DFT results

RhAl5 [I4/mcm]; PBEsol; calculated band gap 0.00 eV
PtNi5 [P4/mmm]; HSEsol; calculated band gap 0.00 eV
ZnGa2SnN4 [I-42m], on the lattice of ZnGa2GeN4; LAK; calculated band gap 1.90 eV
Cd3ZnS4 [P-43m]; r2SCANh; calculated band gap 2.34 eV